First-principles data

Crystal	Space group	System	Theory	Remark	Result
anti-ThCr2Si2-type Gd2BiO2(100)	-	5.8 Å slab	DFT-r2SCAN	doubtful	work function 2.86 eV
intermetallic GdPdBi(110)	F-43m, No. 216	4.7 Å slab	DFT-PBEsol	-	ionization potential 3.58 eV
intermetallic AuCu3In	Imma, No. 74	-	DFT-PBEsol	-	elastic Debye temperature 262.7 K
Sc5Te3 (scandium telluride)	P6_3/mcm, No. 193	substitutional Ti impurity at the Sc site (5-fold site), sublattice concentration 1/20	SG4	-	density of states within about 0.4 eV of the Fermi level 0.911 states/eV per atom
intermetallic Np2Pt2In(100)	P4/mbm, No. 127	3.8 Å slab	vdW-DF2	not the ground state; doubtful: it includes the strain energy of another functional's geometry	surface energy 0.96 J/m²
Mg5IrPt4	P4/mmm	-	optB88-vdW	doubtful	density of states within about 0.4 eV of the Fermi level 0.350 states/eV per atom
intermetallic Mg3Sc4Rh	P4/mmm, No. 123	-	DFT-PBEsol	without LO-TO splitting	top optical phonon 270 cm⁻¹
Ta2W2Se7Te	Pm	Sc substituting for Ta (next to 5 Se and 1 Te), 1 in 4	BEEF-vdW	-	density of states within about 0.4 eV of the Fermi level 0.477 states/eV per atom
PbHg3Te4	P-43m	Sb substituting for Pb, 1 in 4	MACE-MPA-0 (machine-learned potential)	-	substitution energy 0.95 eV
FeCoSi (iron cobalt silicide)	P-62m, No. 189	-	DFT-HSE06	doubtful: it includes the strain energy of another functional's geometry	energy of formation -0.23 eV per atom
CdInGaGeN4	I-4, No. 82	-	vdW-DF2	-	energy of mixing from CdIn2GeN4 and CdGa2GeN4 in the I-42m structure -3.500 meV/atom
intermetallic RuAl6	Cmcm, No. 63	substitutional Hg impurity at the Al site (site 3 of 3), sublattice concentration 1/24	r2SCAN+rVV10	-	substitution energy 0.97 eV
intermetallic Fe6CoPt	P4/mmm, No. 123	-	PET-OMat-S (machine-learned potential)	-	volume 12.3 Å³ per atom
AuInSn	F-43m	(110) surface, 11.7 Å film	DFT-PBEsol	-	surface energy 0.62 J/m²
intermetallic IrCoNi2Al4	I4mm, No. 107	neutral Al antisite on the Ir site, calculated in a cell of 32 atoms	DFT (LDA)	-	density of states within about 0.4 eV of the Fermi level 0.474 states/eV per atom
intermetallic LiMoOsAl	F-43m, No. 216	neutral Mo antisite on the Os site, 32-atom supercell, elemental reference states	PET-OMat-S (machine-learned potential)	-	defect formation energy 1.61 eV
intermetallic Ru7Ir5	P3m1, No. 156	substitutional Co impurity at the Ru site (site 4 of 7), with 4.76% cobalt	r2SCAN-L	-	density of states within about 0.4 eV of the Fermi level 0.935 states/eV per atom
ordered Hf0.8Zr0.2S1.8Te0.2	P3m1, No. 156	neutral S vacancy (site 8 of 9), 45-atom supercell, elemental reference states	r2SCAN+D3(BJ)	-	defect formation energy 4.01 eV
InGa4BAs6	Pm	-	DFT-PBEsol	-	volume 21.9 Å³ per atom
CuAsSe2	Pna21	-	EV93	-	computed smallest direct gap 0.236 eV
In2Ga5P6As	P1, No. 1	substitutional Pb impurity at the In site (next to 2 As and 2 P), sublattice concentration 1/4	BLYP+D3(BJ)	-	computed widest gap near the Fermi level 0.436 eV; computed gap between filled and empty levels 0.000 eV
RbMgAgTe2 (rubidium magnesium silver telluride)	-	film, in (100) orientation,, roughly 9 Å in thickness, outermost Te sites occupied by Se	PBEsol+D3	-	electron affinity 2.93 eV
ordered InP0.5Sb0.5	P3m1, No. 156	substitutional Te impurity at the P site, sublattice concentration 1/9	HSEsol	-	density of states within about 0.4 eV of the Fermi level 0.140 states/eV per atom
ordered MgSi0.25Ge0.75P0.5As1.5	P1, No. 1	-	B1WC	-	computed band gap 1.99 eV